First-principles data

Hg$_2$Cd$_5$STe$_6$ (space group Cm), under biaxial strain of +1.2% in the (001) plane by Stillinger-Weber (force field) → strain-induced change in total energy 2.035 meV per atom, average in-plane normal stress (+ tensile, − compressive) 0.829 GPa
Zn$_3$STe$_2$ (space group P1) by PET-OMat-S (machine-learned potential) → Hill shear modulus 26.72 GPa, Young's modulus (Voigt–Reuss–Hill average) 68.33 GPa, polycrystalline Poisson's ratio ν (Hill average) 0.279, polycrystalline longitudinal sound velocity 3.926 km/s, polycrystalline shear wave velocity 2.174 km/s, Debye temperature from elastic constants 251.2 K
GaAg$_5$Mn$_2$ (space group P2/m) by DFT-PBEsol → average DOS within approximately ±0.4 eV of the Fermi level 0.548 states/eV per atom, maximum site-projected spin moment 3.904 μB
PtPd$_2$W (space group I4/mmm) by MACE-MPA-0 (machine-learned potential) → second-order elastic constant C$_{44}$ 143.1 GPa, polycrystalline Poisson's ratio ν (Hill average) 0.319, polycrystalline longitudinal sound velocity 4.883 km/s, polycrystalline shear wave velocity 2.517 km/s, Debye temperature from elastic constants 337.9 K
V2NiRu7Si6 (space group Fmm2), -2.25% biaxial strain in the (001) plane, other dimensions held by OFR2 → average DOS within approximately ±0.4 eV of the Fermi level 0.510 states/eV per atom
Al$_2$Au$_2$Mg$_2$Sr (space group R-3m) by TPSS → calculated VBM–CBM gap 0.00 eV
Sn$_2$Cs$_2$O$_5$ (space group C2/m) by MACE-MPA-0 (machine-learned potential) → Hill shear modulus 21.76 GPa, Young's modulus (Voigt–Reuss–Hill average) 56.32 GPa, polycrystalline Poisson's ratio ν (Hill average) 0.294, polycrystalline longitudinal sound velocity 3.822 km/s, polycrystalline shear wave velocity 2.063 km/s, Debye temperature from elastic constants 248.3 K
GaRhCr (space group P3m1) by DFT-PBEsol (remark: doubtful) → ΔH$_f$ -0.30 eV atom⁻¹
Hg$_2$Mn$_2$MgTe$_5$ (space group Cm), lattice fixed to that of MgCd$_2$Hg$_2$Te$_5$ by DFT-r2SCAN → mean nearest-neighbour (NN) spacing 2.805 Å, mean bond length between the Mn site and its 4 nearest neighbours 2.787 Å
RhZnF$_6$ (space group P3) by DFT-r2SCAN → ΔH$_f$ -2.00 eV atom⁻¹
WB$_2$ (space group P6/mmm), lattice fixed to that of MnB$_2$ by DFT-r2SCAN → average DOS within approximately ±0.4 eV of the Fermi level 0.329 states/eV per atom
Au$_5$Ba$_2$Sb$_2$As (space group P-4m2) by rSCAN (remark: doubtful: it includes the strain energy of another functional's geometry) → ΔH$_f$ -0.54 eV atom⁻¹